When Ba3Ta2O7 (space group I4/mmm) is calculated with DFT-PBEsol, the density of states within about 0.4 eV of the Fermi level is 0.235 states/eV per atom, the shear modulus (Hill average) is 72.30 GPa, the Young's modulus (Hill average) is 187.2 GPa, the elastic constant C11 is 321.9 GPa, the elastic constant C12 is 79.97 GPa and the elastic constant C13 is 79.27 GPa.